First-principles data

| Crystal | Case | Theory | Remark | Core-level Ti 2p3/2 binding energy (from the Fermi level, calibrated to one measured line) [eV] |
|---|---|---|---|---|
| TiN(111), with a full layer of O in the places of the next N, and H on one O in three | Ti atom (bonded to 4 Cl, and to O of the surface) of intact adsorbed TiCl4, coverage 1.08 per nm² | PBEsol ΔSCF on r2SCAN+rVV10 geometries | its lab check passed, but had no case like this; an idealized termination; its calibration, in a metal, may not carry over; less sure for a transition metal in a compound | 456.01 |
| bare C54-TiSi2(001) | surface Ti atom (bonded to 6 Si, and to O and C of the adsorbate; level with the adsorbate-free surface's top heavy atom) beside reacted CoCp(CO)2 (split into C5H5Co (on Si and Ti), CO (on Ti) and CO (on Si and Ti)), coverage 0.64 per nm² | PBEsol ΔSCF on r2SCAN+rVV10 geometries | its lab check passed, but had no case like this; the thin slab distorts; the surface is metastable, as it has a lower form; its calibration, in a metal, may not carry over; other products may be lower | 453.97 |